Simulation summary

With r2SCAN, we obtain for the Σ33 (554)[1-10] STGB in FCC Cu (remark: not checked against measurements) a W_sep (perfect crystal, cleaved on the boundary planes) of 3.35 J m⁻².